First-principles data

IrLa₆P₂Se₃ (space group C2/m) by r2SCAN+rVV10 -> Drude plasma frequency 2.05 eV, √⟨v_F²⟩ 3.12 ×10⁵ m/s, product of electrical resistivity ρ and carrier mean free path λ 40.2 ×10⁻¹⁶ Ω m², minimum plasma frequency 1.39 eV, maximum plasma energy ħω_p 2.38 eV, best-axis ρλ 28.7 ×10⁻¹⁶ Ω m²
FeLiPt₆ (space group Fm3̄m) by r2SCAN -> magnetic moment 0.54 Bohr magnetons per atom
MoSc (space group P4/nmm) by r2SCAN -> Drude plasma frequency 3.89 eV, √⟨v_F²⟩ 4.13 ×10⁵ m/s, product of electrical resistivity ρ and carrier mean free path λ 14.1 ×10⁻¹⁶ Ω m², minimum plasma frequency 2.64 eV, maximum plasma energy ħω_p 4.39 eV, best-axis ρλ 11.5 ×10⁻¹⁶ Ω m²
AlCV₂ (space group R3m) by r2SCAN -> number of 3d electrons per vanadium atom in filled states 3.9, mean energy of the filled vanadium 3d states measured from the Fermi level -2.60 eV, number of 3p electrons per aluminum atom in filled states 2.3, mean energy of the filled aluminum 3p states measured from the Fermi level -3.50 eV, number of 2p electrons per carbon atom in filled states 3.3, mean energy of the filled carbon 2p states measured from the Fermi level -4.67 eV